DFT results

DFT-r2SCAN predicts that the SiO₂/4H-SiC(112̄0) interface with one nearby Si atom replaced by C (3.8 Å into the 4H-SiC from interface 1, at a site bonded to 4 C) (remark: one site in one model; shallow levels aren't counted) has a stable charge across the gap of 4H-SiC of 0.00 e. LDA on PBEsol geometries gives randomly placed Rh atoms on Ru sites in Ru (space group P63/mmc) (25.0 per 100 lattice sites) a density of states at the Fermi level of 0.81 states/(eV atom). LAK on r2SCAN geometries predicts that an O atom (bonded to 3 In and 1 Ga; to 2 In and 1 Ga without the defect; 2.93 Å from the defect) at an O vacancy holding one H (charge +1; as H on metal; the missing O was bonded to 2 In, 1 Ga and 1 Zn; nearest metals Ga at 1.7 Å, In at 2.2 Å, In at 2.3 Å, Zn at 2.7 Å and Ga at 3.2 Å) in a-InGaZnO (In:Ga:Zn = 3:1:1) (remark: such values missed their lab check; a learned potential made the glass; includes a lasting rearrangement of the glass) has a quadrupole coupling C_Q of ¹⁷O of 3.29 MHz. DD-r2SCAN predicts that a N–N defect pair (N_O–N_O) in ferroelectric orthorhombic HfO₂ (in its lowest form at each charge) (remark: the supercell may bias an open shell's anisotropy; not checked against measurements) has a slope of the formation energy with tensile biaxial strain in the (001) plane (charge +1, Fermi level at the valence band top) of -60 meV/% and a slope of the formation energy with tensile strain under uniaxial stress along [100] (charge +1, Fermi level at the valence band top) of 26 meV/%. LAK on r2SCAN geometries gives a Zn atom (bonded to 3 O; to 4 O without the defect; 2.49 Å from the defect) at an O vacancy with one H 2.2 Å away (charge -1; as H on metal; the missing O was bonded to 1 In and 3 Zn; the metals nearest to the vacant site are Zn at 1.5 Å, In at 1.9 Å, Zn at 2.4 Å, Zn at 2.5 Å and Zn at 3.7 Å) in amorphous In-Ga-Zn oxide (In:Ga:Zn = 2:1:2) (remark: such values missed their lab check; a learned potential made the glass; metals trap two of the electrons, and in HSE06 such forms are almost never as stable as charge +1) a quadrupole coupling C_Q of ⁶⁷Zn of 46.6 MHz. transition-state theory with Eckart tunneling on r2SCAN-D4//ωB97X-D3(BJ) (ωB97X-V for some structures) gives the gas-phase silylation MoF5 + SiHCl3 → Mo(SiCl3)F4 + HF (remark: not checked against measurements) a log10 of the rate constant in cm³ molecule⁻¹ s⁻¹ (100 °C, high-pressure limit) of -33.5, a log10 of the rate constant in cm³ molecule⁻¹ s⁻¹ (200 °C, high-pressure limit) of -29.7, a log10 of the rate constant in cm³ molecule⁻¹ s⁻¹ (300 °C, high-pressure limit) of -27.1 and a log10 of the rate constant in cm³ molecule⁻¹ s⁻¹ (400 °C, high-pressure limit) of -25.3. r2SCAN+rVV10 gives cerium-doped, cation-deficient Zn₀.₆₇Mg₀.₃₃O, hexagonal BN-like polymorph with planarity enforced, 4.17% dopant and 4.17% compensating vacancies on cation sites (stress-free, one quasi-random Zn28Mg16Ce2O48 cell) a volume per cation site of 22.75 Å³ and a c/a ratio of 1.268. LAK on r2SCAN geometries predicts that an In atom (bonded to 6 O at 2.13 to 2.30 Å) in a-InGaZnO (In:Ga:Zn = 10:1:1) (defect-free, quenched sample 7) (remark: such values missed their lab check, which had only other elements; a learned potential made the glass) has a quadrupole coupling C_Q of ¹¹⁵In of 208 MHz. r2SCAN on HSE06 geometries gives a vacancy of Al next to interstitial H in θ-Al2O3 (space group C2/m) (charge -1, spin 1/2, on the Al site with 4 O at a mean 1.77 Å, about Cs symmetry, nucleus: O with 4 Al at 1.80 to 2.02 Å, 2.61 Å from the atom with the most spin, mean of 2 alike) (remark: in a test radical the isotropic part was over 25% off the all-electron value) an isotropic ¹⁷O hyperfine coupling a of -8.71 MHz and an axial ¹⁷O hyperfine coupling b (A∥ = a + 2b) of -6.64 MHz. PBEsol ΔSCF on r2SCAN+rVV10 geometries predicts that a Cl atom (in Cl4Si2; bonded to Si; one of 4 alike) of reacted Si2Cl6 (split into Cl4Si2 (on O) and 2 × Cl (on Ga)) on bare (010) face of beta-Ga₂O₃ (coverage 0.73 per nm²) (remark: its lab check passed, but had no case like this; the surface is metastable, as it has a lower form; other products may be lower) has a core-level Cl 2p3/2 binding energy (from the vacuum level of the adsorbate-free surface, calibrated to one measured line) of 205.01 eV. rev-vdW-DF2 gives an ordered monolayer of the carboxylic acid C9H18O2 (R-COOH → RCOO* + ½ H2, R = octyl) on adsorbate-free Nb(110) surface (3.72 molecules per nm², 2 per cell) (remark: not checked against measurements; a carboxylate has bent over, and binds through its carbon too) a reaction energy per molecule (from the uncoated surface and the gas, negative if favourable) of -3.85 eV and a reaction energy per area (from the uncoated surface and the gas, negative if favourable) of -14.3 eV/nm². RPBE//r2SCAN+rVV10 gives the reaction 1/2 Cl2(g) → Cl(surface) on initially bare Ta(110), after adsorbing 4.3 Cl per nm² (0.92 nm² cell) (remark: r2SCAN+rVV10 missed its lab check) a mean reaction energy (from zero up to this coverage) of -2.88 eV and a mean reaction energy (from 3.3 per nm² up to this coverage) of -2.62 eV. RPBE ΔSCF on r2SCAN+rVV10 geometries gives a surface Cu atom (bonded to 9 Cu, and to N of the adsorbate; 0.3 Å above the adsorbate-free surface's top heavy atom) beside intact adsorbed trimethyl(pyrrolidino)silane on bare Cu(111) (coverage 0.67 per nm²) (remark: its lab check passed, but had no case like this) a core-level Cu 2p3/2 binding energy (from the Fermi level, calibrated to one measured line) of 932.35 eV and a core-level Cu 2p3/2 binding-energy shift (relative to the substrate's own line) of -0.46 eV. LAK on r2SCAN geometries predicts that an O atom (bonded to 4 In; 3.39 Å from the defect) at an O vacancy holding one H (charge +1; as H on metal; the missing O was bonded to 3 In; nearest metals In at 2.1 Å, In at 2.2 Å, In at 2.3 Å, In at 3.1 Å and In at 3.2 Å) in amorphous In2O3 (remark: such values missed their lab check; a learned potential made the glass) has a quadrupole coupling C_Q of ¹⁷O of 1.65 MHz. HSE06 + one-dimensional multiphonon theory gives Bi substituting for Hf in zircon-type HfSiO₄ (net spin 0 μB at charge +1 and 1 μB at charge 0) (remark: other routes probably dominate; depends on where the coupling is taken; such values missed their lab check badly, and real capture can be far faster) a direct multiphonon capture cross-section at 300 K (hole capture at charge 0) of 6.1e-20 cm², a direct multiphonon capture cross-section at 150 K (hole capture at charge 0) of 5.5e-20 cm², a direct multiphonon capture cross-section at 450 K (hole capture at charge 0) of 9.1e-20 cm², a direct multiphonon capture coefficient at 300 K (hole capture at charge 0) of 3.7e-13 cm³/s and an activation energy of the capture cross-section near 300 K (hole capture at charge 0) of 0.02 eV. rev-vdW-DF2//r2SCAN+rVV10 gives the etch step (*Si)2GeCl2 + HCl(g) → (*Si)GeCl3 + *SiH (HCl breaking the Ge-Si back bond; once the site has reacted with 1 HCl) on Si0.5Ge0.5(100)-(2×1), with one Cl on each dimer atom (at the Ge that starts bonded to Cl at 2.17, Cl at 2.19, Si at 2.41 and Si at 2.43 Å, whose 2.43 Å bond breaks, 1.22 nm² cell) (remark: r2SCAN+rVV10 missed its lab check on barriers; includes the strain of a crowded layer; one random arrangement of the alloy) an activation barrier (from the adsorbed state) of 1.61 eV, a transition-state energy (relative to the separated reactants) of 1.42 eV, a reverse barrier of 1.79 eV and an overall barrier (largest rise from any state to a later one) of 1.61 eV.